First-principles data

| formula | space group | system | method | remark | result |
|---|---|---|---|---|---|
| layered hexagonal (held flat) Al0.67Sc0.33N with C on 4.17% of the anion sites and O on 4.17% of the anion sites | - | stress-free, one quasi-random Al32Sc16C2N44O2 cell | r²SCAN+rVV10 | not checked against measurements | energy relative to the wurtzite phase 87.0 meV per formula unit |
| gaseous CH2(SiMe3)2 | - | name: bis(trimethylsilyl)methane | G0W0@ωB97X-D3(BJ)//ωB97X-D3(BJ) | not checked against measurements | binding energy of occupied level 13 (counted from the highest, with levels of like energy grouped) 21.4 eV; binding energy of occupied level 14 (counted from the highest, with levels of like energy grouped) 21.9 eV; binding energy of occupied level 15 (counted from the highest, with levels of like energy grouped) 23.0 eV |
| clean wz-ZnO(101̄0) surface | - | ordered monolayer of the alcohol C8H18O (R-OH → RO* + H*, R = octyl, H* on a surface anion), molecular coverage 4.47 nm⁻², 3 per periodic cell | rev-vdW-DF2 | this kind of calculation missed its lab check; protons moved, so the layer isn't quite the equation's product | monolayer thickness (from the uncoated surface's top atom to the molecules', not counting H) 9.1 Å |
| W on Se's site in free-standing monolayer 2H-MoSe2 | - | - | HSE06 | a lower bound, as the guest's own compounds aren't counted; not checked against measurements | formation energy when neutral (Mo-rich, with W from bcc W) 4.99 eV; formation energy when neutral (Se-rich, with W from bcc W) 6.15 eV |
| monoclinic ZrO2 | P21/c | Mn on Zr's site, net spin 1 μB at charge +2 and 2 μB at charge +1 | HISS | the spin is unsure; may be a broken-symmetry spin state; the host also self-traps holes; such barriers missed their lab check, and real ones can be far lower | classical capture barrier from the configuration-coordinate curves (hole capture at charge +1) 0.04 eV; Marcus capture barrier (hole capture at charge +1) 0.04 eV |
| amorphous In-Ga-Zn oxide (In:Ga:Zn = 3:1:1) | - | O atom (bonded to 1 In and 2 Zn at 1.96 to 2.01 Å), defect-free, quenched sample 7 | r2SCAN | such values missed their lab check; a learned potential made the glass | quadrupole coupling C_Q of ¹⁷O 5.49 MHz; field-gradient asymmetry η 0.28 |
| HfSiO4 | I41/amd | Co on Hf's site, net spin 6 μB at charge +1 and 5 μB at charge 0 | DD-r²SCAN | the same atoms are lower as another defect; the spin is unsure; a real capture probably passes through an excited state; from an extrapolated curve; such barriers missed their lab check, and real ones can be far lower | classical capture barrier from the configuration-coordinate curves (hole capture at charge 0) 0.01 eV; Marcus capture barrier (hole capture at charge 0) 0.01 eV |
| Al(Me-amd)(C2H5)2 adsorbed on Al/Cu-terminated θ-CuAl2(101) | - | Me-amd: N,N'-dimethylacetamidinate | rev-vdW-DF2 | - | zero-point energy change on adsorption 0.04 eV; net Bader charge on the adsorbate -0.24 e; work function change on adsorption (one adsorbate per 1.88 nm²) -0.51 eV; highest harmonic wavenumber of the adsorbate 3073 cm-1 |
| B diffusion along the Σ9 (114)[1-10] symmetric tilt grain boundary in fcc Rh | - | - | PBEsol | the same calculation in r2SCAN missed its lab check | activation energy including any defect formation (along [1-10]) 0.99 eV; activation energy including any defect formation (along [22-1]) 2.27 eV; activation energy in the easiest direction minus the bulk's -1.31 eV; activation energy in the easiest direction minus the bulk's, plus the segregation energy -1.96 eV |
| extra Sr atom in OSG (SiCOH) with a CH3:Si ratio of 1:3 | - | defect charge +2, E_F at mid-gap, mean over cells (lowest-energy site in each) | r²SCAN+rVV10 on r²SCAN geometries | not checked against measurements; the glass is a bond-switching model | solution energy (against bulk Sr) -1.93 eV; solution energy (against a free Sr atom) -3.91 eV |
| tetragonal (P42/nmc) ZrO2 with Lu on 6.25% of the cation sites and compensating vacancies on 1.56% of the O sites | - | clamped to the polar phase's (111) plane at -2% biaxial strain, in its own lowest orientation, one quasi-random Zr30Lu2O63 cell | HSE06 on r²SCAN+rVV10 geometries | the same calculation in r2SCAN+rVV10 missed its lab check | energy relative to the polar Pca21 film -9.2 meV per formula unit |
| Al(CH₃)₂ on Al/Ni-terminated NiAl(110) in the presence of preadsorbed PF₃ (3.2 × 10¹⁴ cm⁻²) | - | surface cell area 0.94 nm² | rev-vdW-DF2 | - | net Bader charge on the adsorbate 0.56 e; work function change on adsorption -0.13 eV; highest harmonic wavenumber of the adsorbate 3068 cm-1 |
| ruthenium metal (Ru) | P6₃/mmc | periodically ordered alloy containing 1 Cu_Ru per 16 Ru lattice sites, neutral Ru₁₅Cu supercell, space group P6̄m2, uniaxial tension along [0001], all other stress components relaxed | r2SCAN | run without spin, though a magnetic state lies lower at the highest stress | true tensile stress (at 12.5% tensile strain) 33.0 GPa; true tensile stress (at 15% tensile strain) 32.6 GPa; true tensile stress (at 17.5% tensile strain) 32.1 GPa |
| the reaction RuCp2* + H* → Ru(Cp)* + CpH* on Al-terminated RuAl(100) precovered with 16.1 H per nm² | - | 1.61 nm² cell | rev-vdW-DF2 | this method missed its lab check on clean surfaces' barriers; the clean surface's value is doubtful; DFT didn't follow the whole path; it binds differently on the clean surface; the clean surface's cell may differ in width | energy of the transition state less that on the clean surface, both relative to the gas -1.36 eV |
| Sb on Cu sites at the Σ9 (221)[11̄0] STGB in fcc Cu | - | 0.39 nm² of GB area per Sb atom, stretched perpendicular to the GB plane at 0 K, in-plane lattice parameters fixed, bicrystal of 80 sites, 5.1 Å minimum width, GBs 12 Å apart, strain measured from the undoped bicrystal length, tension taken as positive | PBEsol | - | normal stress (at 16.5% strain) 14.7 GPa; normal stress (at 17.25% strain) 13.8 GPa; normal stress (at 18% strain) 12.8 GPa; normal stress (at 21% strain) 14.3 GPa |
| V2AlC | P63/mmc | Au on V's site | r2SCAN | not checked against measurements | solution energy (against bulk Au and bulk V) 3.25 eV |
| Cu substituting for Sc at the Σ3 (112)[11̄0] symmetric tilt grain boundary of L1₂ Al₃Sc | - | number of solute atoms per unit GB area = 0.61 nm⁻² | PBEsol | not checked against measurements | segregation energy from the same sort of site in bulk Al3Sc (negative if bound) (most stable site) -1.41 eV |
| TiO₂ with an amorphous structure | - | one N2 molecule, at one cell's bottleneck, in a ring of 6 Ti and 6 O atoms, centred 1.52 Å from the nearest atom of the undisturbed glass, closest contact N to Ti 2.09 Å, at the transition state | r²SCAN+rVV10 | a learned potential made the glass; bonds of the glass change; one of the path's saddles is unconfirmed, so the barrier may be too low; a lower path may be missing | Bader charge of the molecule -0.18 e; bond length in the molecule 1.114 Å; largest displacement of an atom of the glass 0.94 Å; strain energy of the glass 2.43 eV |
| niobium trialuminide (NbAl₃) | I4/mmm | Ga_Nb defect | r2SCAN | - | Bader charge of Ga -0.69 e; magnetic moment of Ga 0 μB; relaxation volume 4.8 Å³; shortest Ga-Al distance 2.73 Å |
| NbC | Fm-3m | cleavage on the (111) plane, cut between atomic planes 1.29 Å apart, with C outermost on one side and Nb on the other | PBEsol on rescaled r²SCAN geometries | not checked against measurements; may be of another magnetic state | rigid work of separation (both faces together, unrelaxed) 10.07 J/m²; peak traction (in rigid separation, estimated at r2SCAN's peak opening) 67.2 GPa |
| nitrogen vacancy (V_N) in the vicinity of the Al₂SiO₅/GaN(0001) interface | - | interface 2: N-polar GaN(0001̄) against Al₂SiO₅, site 3.5 Å into GaN with 4 Ga neighbours | HSE06 | one site in one model | net spin moment (charge state +1) 0.00 μB; shortest distance across the vacancy, Ga-Ga (charge state +1) 2.90 Å |
| amorphous phase of InGaZnO₄ (3 K/ps quench) | - | Zn atom (bonded to 4 O; 2.07 Å from the defect) at an O vacancy (charge +2; the missing O was bonded to 1 Ga and 2 Zn; nearest metals Zn at 2.1 Å, Ga at 2.1 Å, Zn at 2.9 Å, In at 2.9 Å and Ga at 3.1 Å) | r2SCAN | such values missed their lab check; a learned potential made the glass; includes a lasting rearrangement of the glass | quadrupole coupling C_Q of ⁶⁷Zn 17.4 MHz; field-gradient asymmetry η 0.71 |
| the reaction Co(EtCp)2(g) + 5 CH3CH(CH3)OH(g) → Co(s) + 5 CH3C(CH3)O(g) + 7 C2H4(g) | - | - | RPBE//rev-vdW-DF2 | this method missed its lab check, putting depositions too far uphill | electronic reaction energy 3.36 eV; reaction free energy with each gas at 1 bar (200 °C) -2.50 eV; reaction free energy with each gas at 1 bar (300 °C) -3.57 eV; reaction free energy with each gas at 1 bar (400 °C) -4.63 eV |
| vacuum-separated ZrO₂ (111) slab containing 6 cation planes and constructed from the non-centrosymmetric orthorhombic structure (space group Pca2_1) | - | polar axis c, with 1 × (OH⁻ added on the positive face and H⁺ added on the negative face), doped with 1 Al for Zr and 1 interstitial H per 46 Å² cell, dopants in the outermost cation layer at the polarization's negative face | PBEsol on r²SCAN+rVV10 geometries | the same calculation in r2SCAN+rVV10 missed its lab check; includes a lasting rearrangement of the host | segregation energy from the film's middle (negative if favorable) -1.198 eV per Al |
| beta-gallium(III) oxide | C2/m | Te_O defect, charge +1, spin 1/2, on the O site with 3 Ga at a mean 1.91 Å, about Cs symmetry, nucleus: O with 4 Ga at 1.87 to 2.14 Å, 3.09 Å from the atom with the most spin | DD-PBE0 on HSE06 geometries | this charge is never the stable one | isotropic ¹⁷O hyperfine coupling a -14.5 MHz; axial ¹⁷O hyperfine coupling b (A∥ = a + 2b) -3.60 MHz; quadrupole coupling eQVzz/h of ¹⁷O -1.84 MHz; net spin on the atom (in its Voronoi cell) 0.021 electrons |
| molybdenum (Mo) | Im3̄m | pair of an off-centre F in a vacant Mo site and a substitutional S on the Mo site, cell with 108 lattice sites, actual separation 2.67 Å, nominal site separation 2.73 Å, no bridging host atom, F 4-fold coordinated to Mo | r2SCAN | - | change in the relaxation volume on pairing 0.8 Å³; largest displacement of a host atom 0.12 Å; Bader charge of F -0.78 e; shortest F-Mo distance 2.16 Å; displacement of F off the lattice site 1.12 Å; Bader charge of S -1.01 e |
| zinc blende GaN with Be on 12.5% of the cation sites and Hf on 12.5% of the cation sites | - | stress-free, one quasi-random Ga36Be6Hf6N48 cell | r²SCAN+rVV10 | - | effective coordination number of Ga 4.0; mean bond length of Ga 1.948 Å; effective coordination number of Hf 4.0; mean bond length of Hf 2.033 Å; effective coordination number of Be 3.9; mean bond length of Be 1.819 Å |
| interstitial H near the interface of SiO2 on relaxed Si0.25Ge0.75(001) | - | 0.6 Å into the Si0.25Ge0.75 from interface 2, bonded to 2 Si at charge +1, bonded to 1 Si at charge -1, Fermi level at the VBM of Si0.25Ge0.75, against H2 molecules | r2SCAN | one site in one model; its rebonding leaves an atom further out short of a bond; not checked against measurements | formation energy (charge 0) 1.38 eV; formation energy (charge -1) 1.16 eV |
| Si–Si backbond rupture by NH₂O⁻ in an aqueous medium at a Si(100) site modeled as SiHF-Si on an edge of a Si10 cage with H termination | - | 3 extra explicit H2O, [etchant] = 1 M, associative pathway | ωB97M-V/SMD//B3LYP-D4 | this method missed its lab check; no saddle was found, so a constrained structure stands in for it | Gibbs energy of the first transition state relative to the separated reactants (Si-O forms, 25 °C) 19.3 kJ/mol |
| monoclinic hafnia | - | S_O-Ca_Hf, charge -2, on the O site with 3 Hf at 2.04 to 2.14 Å, atom: Ca with 6 O at 2.20 to 2.43 Å and 1 S at 2.70 Å, part of the defect | r2SCAN | - | Bader charge of Ca (ground state) 1.55 e |
| the aqueous cleavage of the In-As bond of In(OH)2(H2O)-AsH2 (a cluster model of InAs) by water | - | 3 further explicit waters, in pure water, hydrolysis | r²SCAN-D4/SMD//B3LYP-D4 | this method missed its lab check; the metal has fewer neighbors than in many solids, so may react far more easily than its film; the metal may hold too few waters; ωB97M-V's barriers on metals are below measured ones | log10 of the Eyring rate per bond in s⁻¹ (25 °C, in pure water) -3.5 |
| zinc-blende gallium(III) arsenide | - | S_As-O_As, charge +1, spin 1/2, about Cs symmetry, nucleus: Ga with 2 As at 2.48 Å and 1 S at 2.50 Å, with the most spin | HSE06 | this charge is never the stable one; the isotropic part lacks core polarization | isotropic ⁶⁹Ga hyperfine coupling a 2602 MHz; axial ⁶⁹Ga hyperfine coupling b (A∥ = a + 2b) 75.6 MHz |